Calculations on subsurface interstitial F under the Mo(100) surface (1.3 F atoms/nm², most stable site 2.15 to 4.3 Å deep) with rev-vdW-DF2 yield a vibrational frequency of F in the fixed host (lowest of three modes) of 361 cm⁻¹, a vibrational frequency of F in the fixed host (middle of three modes) of 533 cm⁻¹ and a vibrational frequency of F in the fixed host (highest of three modes) of 536 cm⁻¹.